First-principles data

According to r2SCAN-D4//ωB97X-D3(BJ), the gas-phase dissociation Ir(C5Me5) → Ir + C5Me5 (remark: not checked against measurements; includes a large, rough spin-orbit shift; a ground state's spin is unsure) has a bond dissociation energy (BDE) at 0 K of 3.21 eV.
According to B2GP-PLYP-D3(BJ)//ωB97X-D3(BJ), the gas-phase dissociation GeH3 → GeH2 + H (remark: not checked against measurements) has a bond dissociation energy (BDE) at 0 K of 2.41 eV.
At the B2GP-PLYP-D3(BJ)//ωB97X-D3(BJ) level, the splitting of a free SiBr₂I₂ molecule into neutral SiBr₂I and I fragments (remark: not checked against measurements) shows a bond dissociation energy (BDE) at 0 K of 2.89 eV.
At the CCSD(T)//ωB97X-D3(BJ) level, the gas-phase dissociation VMe → V + CH3 (remark: not checked against measurements; a ground state's spin is unsure) shows a bond dissociation energy (BDE) at 0 K of 2.14 eV.